With HSE06-D3(BJ)//r²SCAN+rVV10, we obtain for the reaction Ga* + 3 F* + 2 N2H4(g) → Ga vacancy + GaF3(N2H4)2(g) at a top Ga atom (originally bonded to 5 F) on GaF3(01-12) at its fivefold site (2.01 nm² cell) (remark: not checked against measurements) an overall reaction energy per atom removed of 1.59 eV. Calculations on the reaction Sn* + 4 F* + 3 NH3(g) → Sn vacancy + SnF(NH2)3(g) + 3 HF(g) at a top Sn atom (originally bonded to 6 F) on SnF₄ surface with (001) orientation (1.65 nm² cell) with RPBE//r²SCAN+rVV10 (remark: r2SCAN+rVV10 missed its lab check on which materials etch) yield an overall reaction energy per atom removed of 2.94 eV. Calculations on the reaction Al* + 3 F* + 3 Hacnac(g) → Al vacancy + Al(acnac)3(g) + 3 HF(g) (acnac = 4-iminopent-2-en-2-olate) at a top Al atom (originally bonded to 5 F) on fivefold-coordinated site on the α-AlF₃ (01-12) surface (1.92 nm² cell) with RPBE//r²SCAN+rVV10 (remark: r2SCAN+rVV10 missed its lab check on which materials etch) yield an overall reaction energy per atom removed of 3.80 eV. With rev-vdW-DF2//r²SCAN+rVV10, we obtain for the reaction Zr* + 4 F* + 4 H2(g) → Zr vacancy + ZrH4(g) + 4 HF(g) at a top Zr atom (originally bonded to 6 F) on ZrF₄ in the amorphous phase (1.39 nm² cell) (remark: r2SCAN+rVV10 missed its lab check on which materials etch; one site of one small amorphous model) an overall reaction energy per atom removed of 11.95 eV. Calculations on the reaction Zr* + 4 F* + 3 HNMe2(g) → Zr vacancy + ZrF(NMe2)3(g) + 3 HF(g) at a top Zr atom (originally bonded to 6 F) on β-ZrF₄ (-111) facet (1.80 nm² cell) with rev-vdW-DF2//r²SCAN+rVV10 (remark: r2SCAN+rVV10 missed its lab check on which materials etch) yield an overall reaction energy per atom removed of 5.43 eV. Calculations on the reaction Zr* + 4 F* + 3 Hhfac(g) → Zr vacancy + ZrF(hfac)3(g) + 3 HF(g) at a top Zr atom (originally bonded to 6 F; already out on the surface, 6.4 Å from its lattice site) on fluorinated m-ZrO₂(-111) with 18.0 F/nm² (in a rebuilt form of the surface, 1.33 nm² cell) with r²SCAN+rVV10 (remark: this method missed its lab check on which materials etch; the surface has many rebuilt forms, and lower ones may exist; the surface is metastable, as it has a lower form) yield an overall reaction energy per atom removed of 2.02 eV.